r²SCAN gives the (110) ZrFeRhGa surface (#216) (slab thickness = 8.6 Å) an electron work function of 4.24 eV.
r²SCAN gives the (110) TiHg surface (#123) (slab thickness = 12.7 Å) an electron work function of 4.05 eV.
vdW-DF-cx gives a (100) surface slab of Sr2Pd2Bi3 (thickness ≈ 11 Å, indices referred to the ordered cell) (remark: doubtful) an electron work function of 3.22 eV.
HSE predicts that the (100) SrPt2GaAl surface (#119) (slab thickness = 6.3 Å) has an electron work function of 3.61 eV.
r²SCAN gives the (110) surface of RuIr3 (P4/mmm) (7.6 Å film) an electron work function of 5.48 eV.
vdW-DF-C09 predicts that the (110) AuSnBi surface (#216) (slab thickness = 4.8 Å) has an electron work function of 4.13 eV.
r²SCAN gives the (110) SrMg3La2 surface (#123) (slab thickness = 5.6 Å) an electron work function of 3.14 eV.
r²SCAN predicts that the (100) PdAu4In surface (#12) (slab thickness = 17.4 Å) has an electron work function of 4.92 eV.
DFT-LDA predicts that the (0001) surface of Mo2Cr (P-3m1) (7.9 Å film) has an electron work function of 3.84 eV.
GGA-PBEsol predicts that the (100) Gd2Au2Sn surface (#127) (slab thickness = 3.9 Å) has an electron work function of 3.73 eV.
r²SCAN gives the (001) Zr2RhAu6 surface (#12) (slab thickness = 6.2 Å) an electron work function of 4.87 eV.
r²SCAN gives the (010) Ba4SrAu surface (#11) (slab thickness = 4.2 Å) an electron work function of 2.20 eV.
HSE gives a (010) film of WPt2 (about 8 Å thick, with Ir for the outermost Pt) an electron work function of 4.97 eV.
mBEEF predicts that the (100) YRuSn3 surface (#107) (slab thickness = 7.0 Å) (remark: doubtful: the cell's symmetry or starting geometry may have kept it from a lower structure) has an electron work function of 4.30 eV.
HSE predicts that the (311) PtAg3 surface (#221) (slab thickness = 4.8 Å) (remark: doubtful) has an electron work function of 4.32 eV.
HSE predicts that the (001) VPd surface (#129) (slab thickness = 17.8 Å) has an electron work function of 5.02 eV.
HSE06+D3(BJ) predicts that a sheet of VSnSe4 (C2/m) (1 layer) (remark: doubtful: this k-mesh is coarse for a metal) has an electron work function of 6.07 eV.
r²SCAN predicts that the (11-20) NiAgF2 surface (#166) (slab thickness = 5.8 Å) (remark: doubtful) has an electron work function of 4.14 eV.
r²SCAN predicts that the (110) surface of FeCoNi4 (Pmm2) (4.0 Å film) has an electron work function of 4.94 eV.
r²SCAN+SOC gives the (110) TiTaWAl surface (#99) (slab thickness = 6.9 Å) an electron work function of 4.77 eV.
GGA-PBEsol predicts that the (10-10) Mg3Ir2RhIn3 surface (#189) (slab thickness = 13.2 Å) has an electron work function of 4.17 eV.
HSE predicts that the (100) ZrNi2Cu surface (#139) (slab thickness = 3.8 Å) has an electron work function of 3.70 eV.
GGA-PBEsol gives the (10-11) Sn4SbP2 surface (#166) (slab thickness = 10.5 Å) an electron work function of 4.57 eV.
mBEEF predicts that the (110) GaAlGe surface (#216) (slab thickness = 6.6 Å) (remark: doubtful) has an electron work function of 4.43 eV.